DFT results

Formula  Space group  Functional  Result
NaLiMgO$_{2}$  P3m1  r2SCAN + spin-orbit coupling  energy separation of the spin-split valence bands 0.00 meV; spin-splitting energy ΔE (CB) 0.00 meV
Cs$_{6}$Po$_{2}$Se  Immm  r2SCAN + spin-orbit coupling  energy separation of the spin-split valence bands 0.00 meV; k-linear spin-splitting coefficient of the valence band 0.00 eV Å; spin-splitting energy ΔE (CB) 0.00 meV; spin-splitting coefficient α for conduction electrons 0.00 eV Å
ordered NaSn$_{0.5}$Ge$_{0.5}$Br$_{3}$  R3  r2SCAN + spin-orbit coupling  energy separation of the spin-split valence bands 12 meV; k-linear spin-splitting coefficient of the valence band 0.28 eV Å; spin-splitting energy ΔE (CB) 41 meV; spin-splitting coefficient α for conduction electrons 0.50 eV Å
K$_{3}$TaSe$_{2}$S$_{2}$  Fmm2  r2SCAN + spin-orbit coupling  energy separation of the spin-split valence bands 0.00 meV; spin-splitting energy ΔE (CB) 3 meV; spin-splitting coefficient α for conduction electrons 0.16 eV Å
Rb$_{3}$CuSi$_{4}$  Pmmn  r2SCAN + spin-orbit coupling  energy separation of the spin-split valence bands 0.00 meV; k-linear spin-splitting coefficient of the valence band 0.00 eV Å; spin-splitting energy ΔE (CB) 0.00 meV; spin-splitting coefficient α for conduction electrons 0.00 eV Å
Sc$_{2}$IBr$_{2}$  C2/m  r2SCAN + spin-orbit coupling  energy separation of the spin-split valence bands 0.00 meV; k-linear spin-splitting coefficient of the valence band 0.00 eV Å; spin-splitting energy ΔE (CB) 0.00 meV; spin-splitting coefficient α for conduction electrons 0.00 eV Å
CaZn$_{2}$(AsO$_{4}$)$_{2}$  P$\bar{1}$  r2SCAN + spin-orbit coupling  energy separation of the spin-split valence bands 0.00 meV; k-linear spin-splitting coefficient of the valence band 0.00 eV Å; spin-splitting energy ΔE (CB) 0.00 meV; spin-splitting coefficient α for conduction electrons 0.00 eV Å
scheelite-type CaZnF$_{4}$  -  r2SCAN + spin-orbit coupling  energy separation of the spin-split valence bands 0.00 meV; k-linear spin-splitting coefficient of the valence band 0.00 eV Å; spin-splitting energy ΔE (CB) 0.00 meV; spin-splitting coefficient α for conduction electrons 0.00 eV Å
K$_{3}$MoO(SH)S$_{3}$  Pmn2$_{1}$  r2SCAN + spin-orbit coupling  energy separation of the spin-split valence bands 0.00 meV; spin-splitting energy ΔE (CB) 0.00 meV
SrZn$_{2}$F$_{6}$  P$\bar{3}$1m  r2SCAN + spin-orbit coupling  energy separation of the spin-split valence bands 0.00 meV; k-linear spin-splitting coefficient of the valence band 0.00 eV Å; spin-splitting energy ΔE (CB) 0.00 meV; spin-splitting coefficient α for conduction electrons 0.00 eV Å
MgNb$_{2}$Co$_{3}$Bi$_{3}$  Cc  r2SCAN + spin-orbit coupling  energy separation of the spin-split valence bands 11 meV; spin-splitting energy ΔE (CB) 10 meV
MgBr$_{2}$·9H$_{2}$O  C2/c  r2SCAN + spin-orbit coupling  energy separation of the spin-split valence bands 0.00 meV; k-linear spin-splitting coefficient of the valence band 0.00 eV Å; spin-splitting energy ΔE (CB) 0.00 meV; spin-splitting coefficient α for conduction electrons 0.00 eV Å